* GaIn₅Zr₆ (space group Immm, orthorhombic): r2SCAN small-sphere absorption in water over the 400–700 nm range 14 μm²/μm³, small-sphere absorption in water over the 700–1350 nm range 6.4 μm²/μm³
* RhCuZnGa (space group Pmmm): r2SCAN small-sphere absorption in water over the 400–700 nm range 23 μm²/μm³, small-sphere absorption in water over the 700–1350 nm range 5.8 μm²/μm³
* CaNi3AgB (space group P6/mmm): r2SCAN calculated VBM–CBM gap 0.00 eV
* Ba₆As₂SeS (space group P2₁/c, monoclinic): r²SCAN+rVV10 principal EFG component Vzz at the S site -1.16 ×10²¹ V/m², EFG asymmetry parameter η at the S site 0.83, modulus of the sulfur nuclear quadrupole coupling e²Qq/h 1.94 MHz, maximum sulfur nuclear quadrupole resonance (NQR) frequency 1.08 MHz